DFT results

Crystal & Symmetry & Theory & Mean electron mass [m_e] \\
\hline
Zn3TeO6 & C2/c & r²SCAN & 0.27 \\
Ca2Zr3O8 & C2/m & r²SCAN & 1.20 \\
Sr5V3O12Cl & P63/m & r²SCAN & 14.00 \\
C14H20O3 & P-1 & r2SCAN+rVV10 & 19.00 \\
Ag3SbSe4 & Pmn21 & r2SCAN+rVV10 & 0.15 \\
Pb2ZrF8 & Pnma & r²SCAN & 3.90 \\
KLiTcBr6 & P-31c & r2SCAN+rVV10 & 9.90 \\
ordered Ba0.75Sr0.25TiO3 & I4mm & r²SCAN & 0.71 \\